First-principles data

formula  theory  remark  reaction energy (electronic) [eV]  reaction free energy ΔG(T = 200 °C, p$_i$ = 1 bar for each gas) [eV]  reaction free energy ΔG(T = 300 °C, p$_i$ = 1 bar for each gas) [eV]  reaction free energy ΔG(T = 400 °C, p$_i$ = 1 bar for each gas) [eV]
reaction Rh(CH2CHCH2)3(g) + 51/4 O2(g) → Rh(s) + 9 CO2(g) + 15/2 H2O(g)  rev-vdW-DF2  this method missed its lab check, putting depositions too far uphill  -54.43  -55.64  -55.97  -56.30
overall ALD reaction MoCl$_4$(g) + 2 CH$_3$CH$_2$OH(g) → Mo(s) + 2 CH$_3$CHO(g) + 4 HCl(g)  RPBE//rev-vdW-DF2  this method missed its lab check, putting depositions too far uphill  2.24  -0.15  -0.54  -0.94